Computed values

## amorphous SiO2 on amorphous InGaZnO4, In atom (bonded to 5 O at 2.08 to 2.20 Å; 3.4 Å from the defect's centre; 6.4 Å into the amorphous InGaZnO4 from the other interface) at an O vacancy with added 2 H (charge +4; 6.0 Å into the amorphous InGaZnO4 from the interface) in a stack
HSE06 hybrid DFT results
remark: one small model of the interface; includes a wider rearrangement of the stack; an unsure alignment; the passivant doesn't stay bonded at the defect
In IAO charge (ground state): 1.19 e